diamond-cubic Ge in Fd-3m, interstitial Co, at the measured lattice, charge +1, spin 1, about Td symmetry, nucleus: Ge with 4 Ge at 2.45 to 2.49 Å and 1 Co at 2.85 Å, 2.85 Å from the atom with the most spin, mean of 6 alike
functional: HSE06
remark: the isotropic part lacks core polarization
isotropic hyperfine coupling A_iso of the ⁷³Ge nucleus: -4.92 MHz
⁷³Ge axial hyperfine parameter b (defined by A∥ = a + 2b): 0.11 MHz